First-principles data

At the PBEsol level, silver as a solute on the (110) face of molybdenum (Im-3m) (unreconstructed vicinal (5 4 -1) surface, steps along [1-11], terrace width 11.5 Å, one Ag per 8.1 Å of step length, Ag adatom attached to the step) (remark: converged only to about 0.04 eV) shows a change in work function (Φ − Φ_clean) of -0.07 eV.

At the PBEsol level, silicon as a solute on the (0001) face of ruthenium (P6_3/mmc) ((01-19) vicinal, no reconstruction, terraces averaging 10.5 Å in width separated by alternating A- and B-type steps, for the close-packed A-step with a square microfacet, coverage of one Si per 8.1 Å of step, Si adatom in a threefold hcp hollow of the terrace) (remark: converged only to about 0.04 eV) shows a change in work function (Φ − Φ_clean) of -0.03 eV.

According to PBEsol, atomic N_ads on the (111) face of copper (Fm-3m) (hcp-hollow adsorption of N midway between close-packed steps (type B, triangular microfacet), 3-fold coordinated by terrace Cu, N–N spacing 7.6 Å in the step direction, unreconstructed vicinal (332) with 11.7 Å terraces) (remark: converged only to about 0.04 eV) has a change in work function (Φ − Φ_clean) of 0.23 eV.

At the PBEsol level, cadmium as a solute on the (111) face of palladium (Fm-3m) (vicinal (332) face without reconstruction, 12.7 Å terraces separated by close-packed B ledges (triangular microfacets), one ledge-attached Cd adatom per 8.2 Å of ledge) (remark: converged only to about 0.04 eV) shows a change in work function (Φ − Φ_clean) of -0.17 eV.

According to PBEsol, atomic H_ads on the (111) face of platinum (Fm-3m) (surface: vicinal (332) (unreconstructed), step: B (close-packed, triangular microfacet), terrace width: 12.8 Å, coverage: 1 H/8.3 Å of step, adsorption site: mid-terrace, coordination: 1 Pt_terrace) (remark: converged only to about 0.04 eV) has a change in work function (Φ − Φ_clean) of -0.06 eV.